Simulation summary

loss of the CH₃CH(CH₂)CH₃ ligand from adsorbed Al(CH₃CH(CH₂)CH₃)(Cp) to form surface-bound Al(Cp) and CH₃CH(CH₂)CH₃ species on Al/Rh-terminated RhAl(110); harmonic transition-state theory on rev-vdW-DF2 (remark: this method missed its lab check on barriers); log₁₀ of the forward rate constant kf (s⁻¹) at 200 °C 2.8; log₁₀ of the forward rate constant kf (s⁻¹) at 300 °C 4.8; log₁₀ of the forward rate constant kf (s⁻¹) at 400 °C 6.2; log₁₀(k_−1/s⁻¹), reverse step, per site with θ = 1 for each reacting adsorbate, T = 300 °C 4.6
the reaction Ru(Cp)* → Ru(cyclo[CCHCHCHCH])* + H* on Al-terminated RuAl(100); harmonic transition-state theory on optB88-vdW//rev-vdW-DF2 (remark: the same calculation in rev-vdW-DF2 missed its lab check on barriers); log₁₀ of the forward rate constant kf (s⁻¹) at 200 °C -10.7; log₁₀ of the forward rate constant kf (s⁻¹) at 300 °C -6.7; log₁₀ of the forward rate constant kf (s⁻¹) at 400 °C -3.8; log₁₀(k_−1/s⁻¹), reverse step, per site with θ = 1 for each reacting adsorbate, T = 300 °C 1.4
the reaction Al(CH3CH(CH2)CH3)(CH3CH(CH3)O)* → Al(CH3CH(CH2)CH3)* + CH3CH(CH3)O* on Al-terminated Al3Ti(110); harmonic transition-state theory on r2SCAN+rVV10//rev-vdW-DF2 (remark: the same calculation in rev-vdW-DF2 missed its lab check on barriers; the saddle has no imaginary mode on a rigid slab); log₁₀ of the forward rate constant kf (s⁻¹) at 200 °C 4.0; log₁₀ of the forward rate constant kf (s⁻¹) at 300 °C 5.4; log₁₀ of the forward rate constant kf (s⁻¹) at 400 °C 6.5; log₁₀(k_−1/s⁻¹), reverse step, per site with θ = 1 for each reacting adsorbate, T = 300 °C 8.4
cyclopentadienyl formation via cyclo[CH(SiI₃)CHCHCHCH]* → C5H5* + SiI₃* on MnP-type RhSi(011) with Si termination (lattice constants b < a < c); harmonic transition-state theory on RPBE//rev-vdW-DF2 (remark: a reactant or product has no intact minimum); log₁₀ of the forward rate constant kf (s⁻¹) at 200 °C 3.1; log₁₀ of the forward rate constant kf (s⁻¹) at 300 °C 5.1; log₁₀ of the forward rate constant kf (s⁻¹) at 400 °C 6.5; log10 of the probability of reaction per surface impingement from the gas at 300 °C -14.8
loss of a C atom from CHC* to the Ru(0001) surface, leaving CH* + C*; harmonic transition-state theory on rev-vdW-DF2 (remark: this method missed its lab check on barriers); log₁₀ of the forward rate constant kf (s⁻¹) at 200 °C 2.1; log₁₀ of the forward rate constant kf (s⁻¹) at 300 °C 3.9; log₁₀ of the forward rate constant kf (s⁻¹) at 400 °C 5.3; log₁₀(k_−1/s⁻¹), reverse step, per site with θ = 1 for each reacting adsorbate, T = 300 °C 1.1
reaction Me-amd* + HI* → HMe-amd* + I* on Ni(111), HMe-amd: N,N'-dimethylacetamidine, Me-amd: N,N'-dimethylacetamidinate; harmonic transition-state theory on optB88-vdW//rev-vdW-DF2 (remark: the same calculation in rev-vdW-DF2 missed its lab check on barriers); log10(kf/s⁻¹) at 200 °C, per site at unit coverages 11.9; log10(kf/s⁻¹) at 300 °C, per site at unit coverages 12.1; log10(kf/s⁻¹) at 400 °C, per site at unit coverages 12.2; log₁₀(k_−1/s⁻¹), reverse step, per site with θ = 1 for each reacting adsorbate, T = 300 °C 0.7
MoF₆* + AlH₃* → MoF₅* + AlH₃F* on Mo(110); harmonic transition-state theory on RPBE//rev-vdW-DF2 (remark: an adsorbed state has a lower form, perhaps behind a barrier; only an estimate, as no saddle converged; a reactant or product has no intact minimum; further bonds break past the saddle); log10(kf/s⁻¹) at 200 °C, per site at unit coverages -0.8; log10(kf/s⁻¹) at 300 °C, per site at unit coverages 1.5; log10(kf/s⁻¹) at 400 °C, per site at unit coverages 3.1
cleavage of fluorine from surface-bound SiFI, with SiI and F both staying adsorbed, on tetragonal WSi₂(112) terminated by silicon; harmonic transition-state theory on r2SCAN+rVV10//rev-vdW-DF2 (remark: the same calculation in rev-vdW-DF2 missed its lab check on barriers); log₁₀ of the forward rate constant kf (s⁻¹) at 200 °C 4.1; log₁₀ of the forward rate constant kf (s⁻¹) at 300 °C 5.6; log₁₀ of the forward rate constant kf (s⁻¹) at 400 °C 6.7; log₁₀(k_−1/s⁻¹), reverse step, per site with θ = 1 for each reacting adsorbate, T = 300 °C 2.5
reaction Rh(acac)3* → Rh(CH3C(O)CHC(CH2)O)(acac)2* + H* on Rh(111) precovered with 23.5 B per nm², 1.57 nm² cell, acac: acetylacetonate; harmonic transition-state theory on RPBE//rev-vdW-DF2 (remark: the surface itself rearranges; the layer has a lower arrangement that the search missed; the search may have missed a lower arrangement of the layer; the reactant is unbound in this method, so this means little); log₁₀ of the forward rate constant kf (s⁻¹) at 200 °C -0.3; log₁₀ of the forward rate constant kf (s⁻¹) at 300 °C 1.9; log₁₀ of the forward rate constant kf (s⁻¹) at 400 °C 3.5
BHF₂* → BHF* + F* on W(110); harmonic transition-state theory on rev-vdW-DF2 (remark: this method missed its lab check on barriers); log₁₀ of the forward rate constant kf (s⁻¹) at 200 °C 10.1; log₁₀ of the forward rate constant kf (s⁻¹) at 300 °C 10.7; log₁₀ of the forward rate constant kf (s⁻¹) at 400 °C 11.0; log₁₀(k_−1/s⁻¹), reverse step, per site with θ = 1 for each reacting adsorbate, T = 300 °C 7.0; log10 of the probability of reaction per surface impingement from the gas at 300 °C 0.0
CHNH₂* → NH₂* + CH* on Si-terminated IrSi(011) (b < a < c); harmonic transition-state theory on RPBE//rev-vdW-DF2; log₁₀ of the forward rate constant kf (s⁻¹) at 200 °C 9.1; log₁₀ of the forward rate constant kf (s⁻¹) at 300 °C 9.9; log₁₀ of the forward rate constant kf (s⁻¹) at 400 °C 10.4; log₁₀(k_−1/s⁻¹), reverse step, per site with θ = 1 for each reacting adsorbate, T = 300 °C 7.8
MoONCl₃* dissociation to MoOCl₃* and N* on β-Mo₂N(001) (Mo/N termination); harmonic transition-state theory on r2SCAN+rVV10//rev-vdW-DF2 (remark: the same calculation in rev-vdW-DF2 missed its lab check on barriers; the saddle has no imaginary mode on a rigid slab; the program warned about an electronic state); log₁₀ of the forward rate constant kf (s⁻¹) at 200 °C -5.3; log₁₀ of the forward rate constant kf (s⁻¹) at 300 °C -2.2; log₁₀ of the forward rate constant kf (s⁻¹) at 400 °C 0.0; log₁₀(k_−1/s⁻¹), reverse step, per site with θ = 1 for each reacting adsorbate, T = 300 °C -14.7